DFT results

Cu2O(100) (native Cu oxide model, 5.6 bridging OH/nm²) vs. a-SiO2 (4.1 OH/nm²), initial uptake of tricarbonyl(trimethylenemethane)ruthenium after the inhibitor acetylacetone (enol) (100 Pa; a layer with a one-molecule gap in each cell wherever it stays), 10 Pa precursor partial pressure by transition-state theory on HSE06-D3(BJ)//r2SCAN+rVV10 (no better than guessing on published processes) (remark: r2SCAN+rVV10 missed its lab check on sticking probabilities; first steps on ideal surfaces, not a film's selectivity; one patch of a glass that a learned potential made; the limits are for a further step that takes 1 s or no time; the reference surface relaxed to a lower form; the slab has a lower form; this approach missed its lab check on selectivity; uptake on oxidised Cu is rough) -> lower limit of log10 of the uptake rate on oxidized Cu over that on SiO2 at 150 °C -14.3, lower limit of log10 of the uptake rate on oxidized Cu over that on SiO2 at 250 °C -13.4, lower limit of log10 of the uptake rate on oxidized Cu over that on SiO2 at 350 °C -11.2, upper bound on log10(rox-Cu/r_SiO2) at 150 °C -7.3, upper bound on log10(rox-Cu/r_SiO2) at 250 °C -3.7, upper bound on log10(rox-Cu/r_SiO2) at 350 °C -0.9